Computed values

Crystal & Symmetry & Case & Method & Remark & Result \\
\hline
isoferroplatinum (Pt3Fe) & - & - & DFT-PBE & not the ground state; without LO-TO splitting & top optical phonon 181 cm-1 \\
Cd4 Hg1 Se2 Te3 & #44 & biaxial ε_∥ = -1%, (100) plane & DFT-PBEsol & - & energy relative to the unstrained cell 1.535 meV/atom; mean in-plane stress, positive in tension -0.689 GPa \\